Q: What does PBEsol ΔSCF on HSE06 geometries give for an O atom (bonded to 1 Si at 1.62 Å, 1 Hf at 2.10 Å and 1 Zr at 2.42 Å; 3.1 Å from the defect's centre; at the interface) at an O vacancy with added 2 H (charge 0; 0.9 Å into the orthorhombic Hf0.5Zr0.5O2 from the interface) in a stack of o-Hf0.5Zr0.5O2(100) on a-SiO2 (remark: atoms' shifts narrowly missed their lab check; one small model of the interface; the alloy is an ordered stand-in)?
A: The core-level O 1s binding-energy shift (relative to the same atom without the defect) is -0.26 eV, the initial-state part of the O 1s shift (relative to the same atom without the defect) is -0.23 eV and the final-state (screening) part of the O 1s shift (relative to the same atom without the defect) is -0.03 eV.

Q: What does PBEsol ΔSCF on r2SCAN geometries give for Mg on Ga's site next to O on P's site in zinc-blende GaP in F-43m (charge 0, atom: O with 1 Mg at 2.10 Å and 3 Ga at 2.13 to 2.14 Å, part of the defect) (remark: such values missed their lab check; one k-point can split like atoms by about 0.3 eV)?
A: The core-level O 1s binding-energy shift (relative to O on P's site at charge +1) is 0.08 eV.

Q: What does CCSD(T) with a fixed core hole on r2SCAN+rVV10 geometries give for an O atom (bonded to H and C) of gaseous tert-butanol (tBuOH) (isolated molecule)?
A: The core-level O 1s binding-energy shift (relative to O bonded to 2 H in gaseous H2O) is -1.46 eV.

Task: estimate the HSE06 ΔSCF result for an O atom (bonded to 1 Si at 1.54 Å and 1 Ga at 1.85 Å with an angle of 155°; 2.6 Å from the defect's centre; 1.0 Å into the amorphous SiO2 from the interface at the Ga face (0001) of GaN) at an O vacancy (charge +2; 0.7 Å into the amorphous SiO2 from the interface at the Ga face (0001) of GaN) in a stack of SiO2 on the polar planes of GaN (remark: atoms' shifts narrowly missed their lab check; one small model of the interface).
Answer: core-level O 1s binding-energy shift (relative to the mean line inside the amorphous SiO2 without the defect) 0.95 eV

Task: estimate the r2SCAN ΔSCF on r2SCAN+rVV10 geometries result for an O atom (in C4H9O; bonded to C, and to Zr of the surface; accepting an H bond from O) of reacted tBuOH (split into C4H9O (on Zr) and H (on O)) on pristine monoclinic ZrO2(-111) (coverage 0.75 per nm²) (remark: not checked against measurements; other products may be lower).
Answer: core-level O 1s binding-energy shift (relative to O bonded to H and C in gaseous tBuOH) -2.60 eV, initial-state part of the O 1s shift (relative to O bonded to H and C in gaseous tBuOH) -0.04 eV and final-state (screening) part of the O 1s shift (relative to O bonded to H and C in gaseous tBuOH) -2.56 eV

Task: estimate the r2SCAN ΔSCF result for an O atom (neighbours Ga at 1.83 Å (which has 3 O), Ga at 1.87 Å (4 O), In at 2.22 Å (5 O); 2.12 Å from the defect) at an O vacancy holding one H (charge +1; as H on metal; the missing O was bonded to 1 In and 2 Ga; nearest metals Ga at 1.6 Å, Ga at 2.0 Å, In at 2.5 Å, Ga at 3.3 Å and Ga at 3.6 Å) in amorphous In-Ga oxide (In:Ga = 1:5) (remark: not checked against measurements; a learned potential made the glass; without the cell's charged background, about 0.2 eV higher per unit of positive charge).
Answer: core-level O 1s binding-energy shift (relative to its element's mean in the defect-free film) 0.29 eV

Q: What does LAK ΔSCF on r2SCAN geometries give for an O atom (neighbours Zn at 1.90 Å (which has 4 O), In at 2.07 Å (5 O), In at 2.11 Å (5 O); 2.89 Å from the defect) at an O vacancy (charge +2; the missing O was bonded to 3 In and 1 Zn; nearest metals Zn at 2.1 Å, In at 2.5 Å, In at 2.6 Å, In at 2.8 Å and Zn at 3.1 Å) in amorphous InGaZnO_x (In/Ga/Zn molar ratio 5/1/3) (remark: not checked against measurements; a learned potential made the glass; includes a lasting rearrangement of the glass; without the cell's charged background, about 0.2 eV higher per unit of positive charge)?
A: The core-level O 1s binding-energy shift (relative to its element's mean in the defect-free film) is -0.76 eV.

Task: estimate the HSE06 ΔSCF on r2SCAN+rVV10 geometries result for an O atom (in O2S; bonded to S, and to Si of the surface) of reacted SO2 (turned into CH3O2S (with CH3 from the slab, on Si)) on α-cristobalite SiO2(101) surface with 2.4 OSi(CH3)3 and 2.4 OH groups per nm² (coverage 0.61 per nm²) (remark: not checked against measurements; one of several forms of this termination; other products may be lower).
Answer: core-level O 1s binding-energy shift (relative to O bonded to S in gaseous SO2) -2.87 eV

Q: What does LAK ΔSCF on r2SCAN geometries give for an O atom (neighbours Ga at 1.82 Å (which has 4 O), Ga at 1.89 Å (5 O), Ga at 1.99 Å (5 O); 2.56 Å from the defect) at interstitial H (charge -1; as H on metal; nearest metals Ga at 1.5 Å, Ga at 2.5 Å, Ga at 3.0 Å, Ga at 3.1 Å and Ga at 3.3 Å) in a-InGaO (In:Ga = 1:2) (remark: not checked against measurements; a learned potential made the glass; usually not the lowest form at this charge; without the cell's charged background, about 0.2 eV higher per unit of positive charge)?
A: The core-level O 1s binding-energy shift (relative to its element's mean in the defect-free film) is -0.31 eV.

Task: estimate the HSE06 ΔSCF on r2SCAN+rVV10 geometries result for an O atom (in C10H14IrO4; bonded to C; accepting 2 H bonds from O) of the adsorbed product of the step O-H* + Ir(acac)3 → O-Ir(acac)2* + Hacac on (0001)-oriented α-Al2O3 with its surface hydroxylated to 15.3 bridging OH per nm² (coverage 0.73 per nm²) (remark: its lab check passed, but had no case like this; the product may have lower forms).
Answer: core-level O 1s binding-energy shift (relative to the substrate's own line) 0.26 eV

Task: estimate the LAK ΔSCF on r2SCAN geometries result for an O atom (neighbours Zn at 1.94 Å (which has 4 O), Ga at 1.98 Å (5 O), Zn at 2.08 Å (4 O), Ga at 2.15 Å (5 O); 2.52 Å from the defect) at an O vacancy (charge +2; the missing O was bonded to 1 In and 2 Zn; nearest metals Zn at 2.0 Å, In at 2.0 Å, Zn at 2.1 Å, Ga at 3.5 Å and In at 3.7 Å) in amorphous InGaZnO_x (In/Ga/Zn molar ratio 1/2/1) (remark: not checked against measurements; a learned potential made the glass; includes a lasting rearrangement of the glass; without the cell's charged background, about 0.2 eV higher per unit of positive charge).
Answer: core-level O 1s binding-energy shift (relative to its element's mean in the defect-free film) 0.36 eV

Task: estimate the HSE06 ΔSCF on r2SCAN geometries result for an O atom (neighbours Ga at 1.88 Å (which has 3 O), In at 2.20 Å (6 O), In at 2.20 Å (5 O), In at 2.26 Å (6 O); 3.41 Å from the defect) at an O vacancy holding one H (charge -1; as H on metal; the missing O was bonded to 3 In and 1 Ga; nearest metals Ga at 1.7 Å, In at 1.9 Å, In at 2.4 Å, In at 2.5 Å and In at 3.6 Å) in a-InGaO (In:Ga = 3:1) (remark: not checked against measurements; a learned potential made the glass; it may ionize in a larger cell; metals trap two of the electrons, and in HSE06 such forms are almost never as stable as charge +1; without the cell's charged background, about 0.2 eV higher per unit of positive charge).
Answer: core-level O 1s binding-energy shift (relative to its element's mean in the defect-free film) 0.04 eV

Q: What does r2SCAN ΔSCF give for an O atom (of a hydroxyl; neighbours Ga at 1.87 Å (which has 4 O), Ga at 2.03 Å (5 O); H at 0.971 Å; 0.97 Å from the defect) at interstitial H (charge -1; as a hydroxyl; nearest metals Ga at 2.4 Å, Ga at 2.6 Å, Ga at 2.8 Å, Ga at 2.9 Å and Ga at 3.1 Å) in amorphous Ga-Zn oxide (Ga:Zn = 2:1) (remark: a learned potential made the glass; metals trap two of the electrons; without the cell's charged background, about 0.2 eV higher per unit of positive charge)?
A: The core-level O 1s binding-energy shift (relative to its element's mean in the defect-free film) is 1.62 eV.

Q: What does HSE06 ΔSCF on r2SCAN+rVV10 geometries give for an O atom (in O4Ru; bonded to Ru, and to Ga of the surface) of reacted RuO4 (split into O3Ru (on Ga and N) and O (on Ga)) on bare GaN (10-10) substrate (coverage 1.01 per nm²) (remark: not checked against measurements; other products may be lower; less sure, as electrons probably drifted into a level that the hole pulls down)?
A: The core-level O 1s binding-energy shift (relative to O bonded to Ru in gaseous RuO4) is -4.12 eV.

Task: estimate the HSE06 ΔSCF on r2SCAN+rVV10 geometries result for a surface O atom (bonded to 4 La; 0.8 Å below the adsorbate-free surface's top heavy atom) beside intact adsorbed HfCl4 on bare (0001)-oriented slab of hexagonal La2O3 (coverage 0.83 per nm²) (remark: its lab check passed, but had no case like this; the substrate's O line converged slowly; a little less sure, as it converged slowly).
Answer: core-level O 1s binding-energy shift (relative to the substrate's own line) -0.05 eV

Q: What does LAK ΔSCF on r2SCAN geometries give for an O atom (of a hydroxyl; neighbours Ga at 1.92 Å (which has 5 O), Ga at 1.95 Å (4 O); H at 0.989 Å; 0.99 Å from the defect) at interstitial H (charge +1; as a hydroxyl; nearest metals Ga at 2.4 Å, Ga at 2.4 Å, Ga at 2.4 Å, Ga at 2.5 Å and Ga at 2.9 Å) in a-GaZnO (Ga:Zn = 5:1) (remark: a learned potential made the glass; without the cell's charged background, about 0.2 eV higher per unit of positive charge)?
A: The core-level O 1s binding-energy shift (relative to its element's mean in the defect-free film) is 1.77 eV.

Task: estimate the HSE06 ΔSCF result for an O atom (bonded to 1 H at 0.99 Å, 2 Zn at 2.00 to 2.09 Å and 1 In at 2.21 Å; bonded to the added H; 3.4 Å into the amorphous InGaZnO4 from the interface) at interstitial H (charge +1; 2.5 Å into the amorphous InGaZnO4 from the interface) in a stack of amorphous SiO2 on amorphous InGaZnO4 (remark: atoms' shifts narrowly missed their lab check; one small model of the interface).
Answer: core-level O 1s binding-energy shift (relative to the mean line inside the amorphous InGaZnO4 without the defect) 1.69 eV

Q: What does HSE06 ΔSCF on HSE06+D3(BJ) geometries give for an O atom (bonded to 2 Hf at 1.96 to 1.98 Å with an angle of 136°; 3.1 Å from the defect's centre; 2.1 Å into the amorphous HfO2 from the interface) at an O dangling bond (backed by three Hf) (charge -1; 2.0 Å into the amorphous HfO2 from the interface) in a stack of a-HfO2 on monolayer MoS2 (remark: atoms' shifts narrowly missed their lab check; one small model of the interface)?
A: The core-level O 1s binding-energy shift (relative to the mean line inside the amorphous HfO2 without the defect) is -1.14 eV.

Task: estimate the PBEsol ΔSCF on r2SCAN+rVV10 geometries result for an O atom (bonded to C, and to Cu of the surface) of intact adsorbed HCOOH on bare Cu2O(111) (coverage 0.81 per nm²) (remark: not checked against measurements; another termination may be more stable; the surface is metastable, as it has a lower form; partly dissociated, with a bond stretched by over 18%; includes a rearrangement of the slab).
Answer: core-level O 1s binding-energy shift (relative to O bonded to C in gaseous HCOOH) -1.10 eV

Task: estimate the HSE06 ΔSCF on r2SCAN geometries result for an O atom (neighbours In at 2.07 Å (which has 5 O), In at 2.12 Å (4 O), In at 2.16 Å (5 O); 2.63 Å from the defect) at interstitial H (charge -1; as H on metal; nearest metals Ga at 1.6 Å, In at 2.1 Å, In at 2.9 Å, Zn at 3.4 Å and Ga at 3.7 Å) in amorphous InGaZnO_x (In/Ga/Zn molar ratio 2/1/3) (remark: not checked against measurements; a learned potential made the glass; usually not the lowest form at this charge; includes a lasting rearrangement of the glass; without the cell's charged background, about 0.2 eV higher per unit of positive charge).
Answer: core-level O 1s binding-energy shift (relative to its element's mean in the defect-free film) -0.90 eV

Task: estimate the r2SCAN ΔSCF result for an O atom (neighbours Zn at 2.00 Å (which has 5 O), Zn at 2.02 Å (4 O), Zn at 2.16 Å (5 O), In at 2.18 Å (5 O); 2.75 Å from the defect) at an O vacancy (charge 0; the missing O was bonded to 3 In; nearest metals In at 1.8 Å, In at 1.9 Å, In at 2.2 Å, Zn at 3.4 Å and Zn at 3.5 Å) in a-InZnO (In:Zn = 5:1) (remark: not checked against measurements; a learned potential made the glass; it may ionize in a larger cell; includes a lasting rearrangement of the glass).
Answer: core-level O 1s binding-energy shift (relative to its element's mean in the defect-free film) -0.16 eV

Q: What does r2SCAN ΔSCF give for an O atom (neighbours Ga at 1.83 Å (which has 4 O), Ga at 1.94 Å (5 O), Ga at 2.09 Å (5 O); 1.63 Å from the defect) at an O vacancy (charge +2; the missing O was bonded to 3 Ga; nearest metals Ga at 1.9 Å, Ga at 1.9 Å, Ga at 2.0 Å, Ga at 3.1 Å and Ga at 3.2 Å) in Ga2O3 with an amorphous structure (remark: not checked against measurements; a learned potential made the glass; without the cell's charged background, about 0.2 eV higher per unit of positive charge)?
A: The core-level O 1s binding-energy shift (relative to its element's mean in the defect-free film) is 0.43 eV.

Task: estimate the r2SCAN ΔSCF result for an O atom (neighbours Ga at 1.88 Å (which has 5 O), In at 2.06 Å (5 O), In at 2.29 Å (6 O), In at 2.39 Å (6 O); 2.56 Å from the defect) at interstitial H (charge -1; as H on metal; nearest metals In at 1.7 Å, Ga at 2.6 Å, In at 2.8 Å, In at 3.0 Å and In at 3.4 Å) in a-InGaO (In:Ga = 2:1) (remark: not checked against measurements; a learned potential made the glass; usually not the lowest form at this charge; includes a lasting rearrangement of the glass; without the cell's charged background, about 0.2 eV higher per unit of positive charge).
Answer: core-level O 1s binding-energy shift (relative to its element's mean in the defect-free film) -0.04 eV

Task: estimate the LAK ΔSCF on r2SCAN geometries result for an O atom (neighbours Ga at 1.85 Å (which has 4 O), Ga at 1.92 Å (5 O), Ga at 2.09 Å (5 O); 3.06 Å from the defect) at an O vacancy holding one H (charge +1; as H on metal; the missing O was bonded to 1 In, 1 Ga and 1 Zn; nearest metals Ga at 1.9 Å, In at 2.2 Å, Zn at 2.2 Å, Ga at 3.4 Å and Ga at 3.6 Å) in amorphous InGaZnO_x (In/Ga/Zn molar ratio 1/4/1) (remark: not checked against measurements; a learned potential made the glass; without the cell's charged background, about 0.2 eV higher per unit of positive charge).
Answer: core-level O 1s binding-energy shift (relative to its element's mean in the defect-free film) 0.28 eV